Simulation summary

CoNiB2 in C2/m, (100) surface, 3.6 Å film by GGA-PBEsol → density of states within about 0.2 eV of the Fermi energy 0.600 states/eV per atom
Sn2HgAg5 in Pm, monoclinic, lead-on-silver substitution (site 5 of 5), Pb doping level: 20% by BLYP (remark: doubtful: it relaxed to a cell whose proportions differ from the given one's by over 8%) → density of states within about 0.4 eV of the Fermi energy 0.435 states/eV per atom
CsRbTl2Cl6 in F-43m by r²SCAN → calculated bandgap 1.2 eV
In5NAs4 (11-20) surface in R3m, rhombohedral, 4.2 Å slab by GGA-PBE → average nearest-neighbor distance 2.465 Å, film thickness measured between the outermost atomic centers 2.936 Å, minimum interatomic distance 2.099 Å
Hf3N2O3 in Cmcm, orthorhombic by GGA-PBEsol → cell length a 4.022 Å, length of lattice vector b 10.48 Å, cell length c 10.49 Å
ZrGeO4 in Cmmm, orthorhombic by GGA-PBE → calculated bandgap 1.5 eV
NiTiSi2 (100) surface in Pmmn, orthorhombic, 5.8 Å slab by LDA → density of states within about 0.2 eV of the Fermi energy 0.558 states/eV per atom
ReSSe in P-3m1, trigonal, 2D sheet, number of layers: 4 by LDA → density of states within about 0.2 eV of the Fermi energy 0.604 states/eV per atom